* TiN: rev-vdW-DF2 DOS within ~0.2 eV of EF 0.415 states/eV per atom, mean Fermi speed 7.151 10⁵ m/s
* Mg4VN4 in #215, +2.4% (110) biaxial strain: optB88-vdW DOS within ~0.2 eV of EF 0.327 states/eV per atom, DOS spin polarization near EF 99.98 %, largest local magnetic moment (spin contribution) 1.026 μ_B
* Mo6CuPt in #200: DFT (PBEsol) DOS within ~0.2 eV of EF 0.839 states/eV per atom
* ZnAl2 in P-3m1: DFT (PBE) DOS within ~0.2 eV of EF 0.353 states/eV per atom, mean Fermi speed 12.80 10⁵ m/s
* CoPdGeSi in #6: DFT (PBEsol) DOS within ~0.2 eV of EF 0.366 states/eV per atom
* TiVMoN3 in #156: DFT (PBE) DOS within ~0.2 eV of EF 0.535 states/eV per atom
* HfTiSi2 in #11: DFT (r2SCAN) DOS within ~0.2 eV of EF 0.234 states/eV per atom
* Be4PdZn in #216: DFT (PBE) DOS within ~0.2 eV of EF 0.170 states/eV per atom